Calculated properties

With B3LYP-D4/C-PCM, we obtain for the second intermediate in the aqueous cleavage of the Si-N bond of SiF2-NH in the ring SiF2NH(SiH2NH) (a cluster model of silicon nitride) by water (helped by H3PO4) (3 further explicit waters, etchant at 1 mol/L, associative path; at this point: adduct) a Si–N distance to the leaving group of 1.717 Å, a Si-O bond length (entering group) of 1.664 Å and a ∠(new ligand–central atom–leaving group) of 123 deg.

With r2SCAN, we obtain for Na on W's site in amorphous W36Si14N50 (mean over sites) (remark: not checked against measurements; a learned potential made the glass; only 2 sites gave a value; sites were chosen for an easy hop of the host's atom) a barrier to jump into a neighbouring W vacancy of 0.94 eV.

With DD-PBE0 on HSE06 geometries, we obtain for a Mg_Zr-Cl_O pair in monoclinic zirconia (charge 0, spin 1/2, on the O site with 3 Zr at a mean 2.09 Å, about C1 symmetry, nucleus: Zr with 7 O at 2.09 to 2.21 Å and 1 Cl at 3.26 Å, 2.14 Å from the atom with the most spin) (remark: this charge is never the stable one; the isotropic part lacks core polarization) a b(⁹¹Zr) (axial hf coupling, A∥ = a + 2b) of -0.54 MHz.

With r2SCAN-D4//ωB97X-D3(BJ), we obtain for the reactant-side complex (gas-phase protolysis, Rh(NH2)2F4 + NH3 → Rh(NH2)3F3 + HF) (multiplicity = 4) (remark: not checked against measurements) an enthalpy relative to the separated reactants at 298 K of -5.4 kJ/mol.

With r2SCAN+rVV10//rev-vdW-DF2, we obtain for N* on Al-terminated NiAl(100) (* = surface-bound atom) (remark: the same calculation in rev-vdW-DF2 missed its lab check) a reaction energy of formation from gaseous NH3 and gaseous H2 of -0.67 eV.

With a mean-field microkinetic model on r2SCAN+rVV10//rev-vdW-DF2 (worse than guessing on published processes), we obtain for thermal ALD of CuAl2 on Al/Cu-terminated θ-CuAl2(101) from Cu(hfac)2, then AlCl3, then H2 (doses: 10 Pa for 2 s then 100 Pa for 10 s then 100 Pa for 10 s, with 5 s purges, hfac: hexafluoroacetylacetonate) (remark: this model missed its lab check; the precursor already loosens a ligand as it lands; the model has no sink for the precursor's carbon, so any that stays limits growth; saturation is unsure, as dense layers rebuild the surface; no growth of CuAl2, with solid C favoured; that may be false, as this functional puts deposition too far uphill; not yet steady) a net Al gain per ALD cycle at a substrate temperature of 400 °C of 0.00 atoms/nm² and a net Cu gain per ALD cycle at a substrate temperature of 400 °C of 0.0089 atoms/nm².

Calculations on an O atom (bonded to 2 In, 1 Ga and 1 Zn; 2.89 Å from the defect) at an O vacancy with one H 3.6 Å away (charge -1; as H on metal; the missing O was bonded to 2 In and 2 Zn; the metals nearest to the vacant site are In at 1.8 Å, In at 2.1 Å, Zn at 2.3 Å, Zn at 2.4 Å and In at 3.5 Å) in amorphous In-Ga-Zn oxide (In:Ga:Zn = 1:1:4) with r2SCAN (remark: such values missed their lab check; a learned potential made the glass; it may ionize in a larger cell; metals trap two of the electrons, and in HSE06 such forms are almost never as stable as charge +1) yield a ¹⁷O C_Q of -1.80 MHz and a η_Q of 0.45.

Calculations on bond scission in W(CH3)6* giving W(CH2)(CH3)5* + H* on Si-terminated tetragonal WSi2(112) after adsorption of an additional 14.5 Si atoms nm⁻² (simulation cell of 1.24 nm² in the surface plane) with rev-vdW-DF2 (remark: this method missed its lab check on clean surfaces' barriers; an adsorbed state may be short-lived; the search may have missed a lower arrangement of the layer; a lower path, on which other bonds change too, may exist; the barrier may be too low, as DFT didn't follow the whole path) yield an intrinsic activation energy of the surface step, from the adsorbed reactant of 2.00 eV.

With r2SCAN, we obtain for polar orthorhombic HfO2 with Ti substituting for 6.25% of the cations ((001)-oriented film at 0% epitaxial strain, biaxial, one Hf30Ti2O64 special quasirandom structure, uniform switching through the Pbcm phase, oxygen ions passing through the cation planes) (remark: the same calculation in r2SCAN+rVV10 missed its lab check; real films switch at far lower fields) an ideal coercive field from the steepest point of the switching energy profile, forward of 17.6 MV/cm and a backward intrinsic coercive field (maximum-slope estimate from the switching path) of 17.7 MV/cm.

With r2SCAN, we obtain for B at a vacancy trap site in tungsten [Pm-3n, no. 223] (lowest-energy W site, B coordinated by 8 W) (remark: not checked against measurements) an interstitial B–vacancy binding energy without zero-point correction (positive = attractive) of 3.17 eV and an E_bind(B_i–vacancy) incl. ZPE (attraction positive) of 3.22 eV.

With HSE06, we obtain for Cr on Zn's site in Zn4SeS3 [P-43m] (an ordered alloy, with the pure elements as reservoirs) (remark: a hybrid suits this metal reservoir poorly; not checked against measurements) a midgap formation energy of 0.65 eV, a ground-state defect charge for E_F − E_V = E_g/2 of 0.00 e, a formation energy at the VBM for charge state +1 of -0.08 eV, a formation energy at the VBM for charge state 0 of 0.65 eV and a formation energy at the VBM for charge state -1 of 3.15 eV.

Calculations on an O atom (bonded to 2 In and 2 Ga; 3.26 Å from the defect) at an O vacancy (charge 0; the missing O was bonded to 1 In and 2 Ga; nearest metals Ga at 1.5 Å, In at 1.9 Å, Ga at 2.4 Å, In at 3.2 Å and Ga at 3.6 Å) in amorphous In-Ga oxide (In:Ga = 1:2) with LAK on r2SCAN geometries (remark: such values missed their lab check; a learned potential made the glass) yield a ¹⁷O C_Q of 3.11 MHz.